DFT results

r2SCAN+rVV10 gives one H2 molecule in amorphous-phase SiO$_{2}$ (one amorphous cell, at its Si9O9 ring bottleneck, nearest atom 2.25 Å from the center in the gas-free matrix, minimum penetrant–matrix distance H–O 2.18 Å) (remark: a learned potential made the glass) a jump distance of 5.4 Å, a largest net atomic displacement in the glass network on barrier crossing of 0.1 Å, a saddle-point energy of that single hop relative to its higher-energy endpoint (lower-precision settings) of 0.38 eV and a hopping barrier for that one jump from its deeper minimum, using coarser settings of 0.42 eV.